Computed values

With B2GP-PLYP-D3(BJ)//ωB97X-D3(BJ), we obtain for the gas-phase dissociation NHiPr → iPr + NH (parent molecule: isopropylaminyl radical) (remark: not checked against measurements) a bond dissociation energy at 0 K of 3.22 eV.